{"formula": "YbTl", "sg": "Pm-3m", "xc": "DFT (r2SCAN)", "calculated SOC-corrected band gap [eV]": 0.00}
{"formula": "orthorhombic Ru1 Si1 Ti1", "sg": "#62", "case": "(101) facet, Si termination above Ti", "xc": "DFT (r2SCAN)", "electron work function [eV]": 4.01}
{"formula": "tetragonal Cu1 O1 Se1 Y1", "sg": "#129", "case": "hydrogen at an interstitial site, at the chemical potential limit most favorable to the defect", "xc": "r2SCAN with HSE06 band edges", "ΔHf (EF = E_VBM + Eg/2) [eV]": 2.14}
{"formula": "orthorhombic CdSO4 (cadmium sulfate)", "sg": "#63", "case": "(112) facet, O termination above O and O, from the bulk band edges", "xc": "DFT (r2SCAN)", "valence band maximum below the vacuum level [eV]": 8.19}
{"formula": "tetragonal As4 Hg1 Mg1 Sn2", "sg": "#82", "case": "hydrogen at an interstitial site, at the chemical potential limit most favorable to the defect", "xc": "r2SCAN+rVV10 with HSE06 band edges", "ΔHf (EF = E_VBM + Eg/2) [eV]": 0.95}
{"formula": "WSe2", "case": "F migration by the interstitial mechanism, bulk 2H, charge -1", "xc": "RPA+ on r2SCAN's orbitals", "remark": "r2SCAN's barrier changed by -0.10 eV from the smaller supercell to the larger, so it may not be converged in the cell's size; this method missed its lab check", "activation energy for migration in the (0 0 1) plane [eV]": 1.36}
{"formula": "tetragonal Rh1 Sb2 Ti5", "sg": "#140", "case": "(101) facet, Ti termination above Sb", "xc": "DFT (r2SCAN)", "local magnetic moment of the topmost Ti atoms [μB]": 0.48}
{"formula": "tetragonal Al1 Cr1 O6 Ta1", "sg": "#102", "case": "(100) facet, 3 O termination above AlCrTa", "xc": "DFT (r2SCAN)", "E_surf [J/m²]": 1.17}
{"formula": "monoclinic Ho3 S6 Tb1", "sg": "#11", "case": "substitutional magnesium on the terbium site, at the chemical potential limit most favorable to the defect", "xc": "r2SCAN with HSE06 band edges", "remark": "further charges may be stable", "ΔHf (EF = E_VBM + Eg/2) [eV]": 1.08}
{"formula": "triclinic Fe10 O11", "sg": "#2", "case": "(010) facet, half a plane of O termination above Fe and O", "xc": "r2SCAN+U", "isotropic part of the surface stress tensor (positive for tension) [N/m]": -0.3}
{"formula": "monoclinic La3 O3 Sb1", "sg": "#12", "case": "antimony vacancy defect", "xc": "r2SCAN with HSE06 band edges", "number of singly occupied orbitals in the +2 charge state": 1, "number of singly occupied orbitals in the +1 charge state": 0.00}
{"formula": "monoclinic ordered In0.25Ga0.75N", "sg": "#8", "case": "neutral indium vacancy defect, indium chemical potential at its upper limit", "xc": "DFT (r2SCAN)", "formation energy of the unrelaxed defect [eV]": 6.18, "change in net magnetisation [μB]": 3}
{"formula": "monoclinic Hf2 S6 Te1", "sg": "#12", "xc": "hybrid DFT (HSE06)", "calculated monolayer band gap [eV]": 2.10}
{"formula": "rhombohedral F3 O3 Te2", "sg": "#148", "xc": "hybrid DFT (HSE06)", "calculated monolayer band gap [eV]": 4.30}
{"formula": "olivine-type Mg2SnS4", "case": "tin-on-sulfur antisite, on the 8d position, fractional coordinates 0.17, 0.5, 0.24", "xc": "DD-RSH-CAM", "charge-state transition level (4+/3+) referenced to the VBM [eV]": 0.49, "charge-state transition level (4+/3+) under the CBM [eV]": 3.40, "charge-state transition level (3+/2+) referenced to the VBM [eV]": 1.16, "charge-state transition level (3+/2+) under the CBM [eV]": 2.73, "charge-state transition level (2+/1+) referenced to the VBM [eV]": 2.47, "charge-state transition level (2+/1+) under the CBM [eV]": 1.41}
{"formula": "4H-silicon carbide", "case": "tin–vacancy pair moving on the silicon sublattice, -2 charge state, unpaired electrons: 2", "xc": "DFT (r2SCAN)", "(0 0 1) in-plane migration barrier [eV]": 2.93, "highest transition-state energy among solute hops [eV]": 1.82, "migration barrier ΔEm in all three dimensions (upper limit) [eV]": 4.30}